Computed values

Task: estimate the TASK result for interstitial oxygen close to the interface of o-Hf0.5Zr0.5O2(100) with amorphous SiO2 (1.3 Å from interface 1 on the a-SiO2 side, q = 0: 1 O + 1 Si neighbours, q = -2: 1 Hf + 1 Si neighbours) (remark: one site in one model; a metastable level in HSE06; the same calculation in HSE06 missed its lab check).
Answer: trap level E_t(0/-1) referenced to E_V of orthorhombic Hf0.5Zr0.5O2 1.73 eV and trap level E_t(-1/-2) referenced to E_V of orthorhombic Hf0.5Zr0.5O2 0.59 eV

Task: estimate the HSE06 hybrid DFT result for interstitial H near the interface of orthorhombic Hf0.5Zr0.5O2(100) on amorphous Al2O3 (3.6 Å into the amorphous Al2O3 from interface 1, bonded to 1 O at charge +1, bonded to 2 Al at charge -1) (remark: one site in one model; a metastable level; this method missed its lab check).
Answer: trap level E_t(0/-1) referenced to E_V of orthorhombic Hf0.5Zr0.5O2 2.45 eV, trap depth ε(0/-1) below the o-Hf0.5Zr0.5O2 CBM 3.12 eV, (0/-1) charge transition level above the VBM of amorphous Al2O3 1.99 eV and E_CBM(a-Al2O3) − ε(0/-1) 3.45 eV